When HfZrTa2Ge2 (I4mm) (+1% uniaxial strain along [110], other dimensions held) is calculated with MACE-MPA-0 (machine-learned potential), the strain-induced change in total energy is 1.892 meV per atom and the longitudinal stress in uniaxial tension (+) or compression (−) is 3.202 GPa.

When SrCdSbH (P3m1) is calculated with r2SCAN, the cell volume per atom is 24.2 Å^3/atom.

When NbCu4 (I4/m) is calculated with MS1, the density of states N(E) averaged over approximately EF ± 0.2 eV is 0.600 states/eV per atom.

We ran vdW-DF3-opt1 on AsSb3Se4Te2 (Pm) and found that its E_f is -0.14 eV/atom.

We ran SCAN+rVV10 on ordered Cs0.2K0.4Rb0.4F (C2/m) (uniaxial strain ∥ [001]: -3%) and found that its calculated bandgap is 6.31 eV.

We ran HSE06 on NiPdAg2O4 (P2/m) and found that its cell volume per atom is 12.6 Å^3/atom.

When Sc2IrCu (Fm-3m) is calculated with PBEsol+SOC, the density of states N(E) averaged over approximately EF ± 0.2 eV is 0.580 states/eV per atom.

When ordered MgMnSi0.75Ge0.25 (I4mm) (uniaxial strain ∥ [110]: +1.5%) is calculated with PET-OMat-S (machine-learned potential) (remark: not the ground state; without LO-TO splitting), the highest-frequency Γ mode without LO–TO splitting is 357 cm⁻¹.

When ordered Ba0.5Sr0.5O (Pmma) is calculated with PBEsol (remark: doubtful: two programs disagree under PBEsol), the enthalpy of mixing ΔH_mix from the P63/mmc end members BaO and SrO is 36.40 meV per atom.

When Sn2GePb5 (P3m1) is calculated with PET-OMat-S (machine-learned potential), the cell volume per atom is 39.3 Å^3/atom.

When SrLi2S2 (P-3m1) is calculated with r2SCAN (remark: doubtful: it includes the strain energy of another functional's geometry), the E_f is -1.88 eV/atom.

When Rh2PtCu3 (Amm2) (sheared by +6.75% between the [100] and [010] axes) is calculated with PBEsol, the density of states N(E) averaged over approximately EF ± 0.2 eV is 1.145 states/eV per atom, the strain-induced change in total energy is 19.55 meV per atom and the shear stress is 7.351 GPa.

When W2VSe4Te2 (P3m1) is calculated with r2SCAN, the density of states N(E) averaged over approximately EF ± 0.2 eV is 0.075 states/eV per atom, the DOS spin polarization near EF is -85.17 % and the highest spin moment of any atom is 1.101 Bohr magnetons.

When Na2MnSnI6 (R3) is calculated with PBEsol, the E_f is -0.91 eV/atom.

When NaAuSe (F-43m) is calculated with r2SCAN, the density ρ is 7.465 g/cm3, the avg. NN distance rNN is 2.785 Å, the unit cell dimension a is 6.431 Å and the mean distance between the gold site and the 4 closest atoms is 2.785 Å.

We ran MS-PBEl on Al4N2PAs (R3m) (remark: doubtful: it includes the strain energy of another functional's geometry) and found that its E_f is -0.58 eV/atom.